crystal, system, theory, remark, result
amorphous SiO₂ with adsorbed O-Co(CO)₂* (OH density 4.1 per nm²) from the reaction of CpCo(CO)2 with O-H* that releases cyclopentadiene, "H2 adsorbed, surface cell area 1.45 nm², p = 10 Pa", transition-state theory on optB88-vdW//r2SCAN+rVV10, not checked against measurements; one patch of a glass that a learned potential made; the precursor's own reaction is doubtful; the slab has a lower form, "log10 of the equilibrium fractional coverage by the intact molecule at 250 °C, ignoring reactions -7.0"
a-HfO₂ with an OH site density of 6.7 sites/nm², "trimethylindium adsorbed on a full inhibitor layer of (dimethylamino)trimethylsilane (bound by SiMe3(NMe2) + H* → SiC3H9* + C2H7N; 2.5 per nm²), less one molecule per cell,, surface cell area 1.19 nm², p = 10 Pa", transition-state theory on HSE06-D3(BJ)//r2SCAN+rVV10, not checked against measurements; one patch of a glass that a learned potential made; with estimated vibrations, "log10 of the equilibrium fractional coverage by the intact molecule at 250 °C, ignoring reactions -2.7"
bare TiN(100), "tris(cyclopentadienyl)lanthanum adsorbed on a full inhibitor layer of aniline (bound by aniline → C6H6N* + ½ H2; 4.5 per nm²), less one molecule per cell,, 1.78 nm² cell, gas at 10 Pa", transition-state theory on r2SCAN+rVV10, not checked against measurements; with estimated vibrations, "log10 of the equilibrium fractional coverage by the intact molecule at 250 °C, ignoring reactions -5.3"
Ru(0001) (clean surface), "dimethylbis(methylcyclopentadienyl)hafnium adsorbed on a full inhibitor layer of aniline (bound by aniline → C6H6N* + ½ H2; 1.9 per nm²), less one molecule per cell,, surface cell area 1.57 nm², p = 10 Pa", transition-state theory on r2SCAN+rVV10, not checked against measurements; with estimated vibrations, "log10 of the equilibrium fractional coverage by the intact molecule at 250 °C, ignoring reactions 0.0"
W(110) (clean surface), "MoF6 adsorbed on a full inhibitor layer of butylphosphonic acid (bound by BuPO3H2 → PC4H10O3* + ½ H2; 5.4 per nm²), less one molecule per cell,, surface cell area 1.48 nm², p = 10 Pa", transition-state theory on rev-vdW-DF2//r2SCAN+rVV10, not checked against measurements; the reference layer relaxed to a lower form; with estimated vibrations, "log10 of the equilibrium fractional coverage by the intact molecule at 400 °C, ignoring reactions 0.0"